DFT results

crystal & space group & system & theory & specific surface energy [J/m^2] \\
\hline
Sc2AlN3 & P-3m1 & (10-10) surface, 5.4 Å film & PET-OMat-S (machine-learned potential) & 2.35 \\
alumotantite (TaAlO4) & - & (010) surface plane, 11.4 Å film & PBE & 1.14 \\